Calculated properties

- rock salt ZnO with In on 4.17% of the cation sites and compensating vacancies on 2.08% of the cation sites, stress-free, one quasi-random Zn45In2O48 cell: LDA (remark: not checked against measurements) cell length a 4.228 Å
- B-doped stepped Mo(321) (one dopant atom on the Mo site 4.0 Å below the surface): rev-vdW-DF2 vertical position of B above the clean surface's outermost atoms -3.92 Å, off-centre displacement of the boron atom 0.60 Å, distance between B and the closest Mo atom 2.34 Å, AIM atomic charge q_B -0.66 e, maximum displacement of the host atoms 0.13 Å
- diamond-cubic Ge (#227), Ga on a lattice site (Ga<sub>Ge</sub>): r2SCAN with HSE06 band edges (remark: this method missed its lab check) highest stable charge state 0.00 e, minimum stable charge q<sub>min</sub> -1 e
- amorphous InGaO_x (In/Ga = 1/2), Ga atom (bonded to 4 O at 1.81 to 1.88 Å) (the lower in coupling of 2 such), defect-free quenched configuration #1: HSE06 on r2SCAN geometries (remark: such values missed their lab check; a learned potential made the glass) ⁷¹Ga NMR quadrupolar coupling parameter C_Q -13.3 MHz
- F-for-O substitution in amorphous In-Zn oxide with 1 In to every 3 Zn, four-coordinate oxygen site, bonds before substitution 1.93, 1.96 and 2.19 Å to Zn and 2.17 Å to In, ε<sub>F</sub> at the CBM, ½F<sub>2</sub> and ½O<sub>2</sub> as references: HISS (remark: a learned potential made the glass; not checked against measurements; one site in one model) formation energy at charge +1 -0.81 eV, formation energy at charge -1 0.55 eV
- gas-phase dissociation BMe2Et⁺ → BMe2⁺ + C2H5: ωB97M-V//ωB97X-D3(BJ) (remark: not checked against measurements) dissociation energy D_0 0.87 eV
- wurtzite-structure AlN containing 16.7 at.% indium and 16.7 at.% yttrium relative to total cations, zero pressure, one Al<sub>32</sub>In<sub>8</sub>Y<sub>8</sub>N<sub>48</sub> SQS, single-domain state: LDA (remark: the same calculation in r2SCAN+rVV10 missed its lab check) piezoelectric charge constant d33 10.6 pm/V, piezoelectric charge constant d31 -4.7 pm/V, piezoelectric charge constant d15 -5.8 pm/V, effective d33,f of a film clamped by its substrate, along c 6.50 pm/V
- a-Al<sub>2</sub>O<sub>3</sub> slab with 7.2 surface OH per nm², reaction O-H* + Hf(NMe2)4 → O-Hf(NMe2)3* + HNMe2 (Hf(NMe2)4 = tetrakis(dimethylamido)hafnium) at a full inhibitor layer of butylphosphonic acid (bound by BuPO3H2 + OH* → PC4H10O3* + H2O; 5.4 per nm²), less one molecule per cell,, 1.11 nm² surface unit cell: optB88-vdW//r2SCAN+rVV10 (remark: not checked against measurements; from a constrained structure, not a true saddle; one patch of a glass that a learned potential made; the reference layer relaxed to a lower form; the slab has a lower form) ΔE<sub>TS</sub> (vs. separated reactants) 4.98 eV, activation barrier relative to the adsorbed state 6.21 eV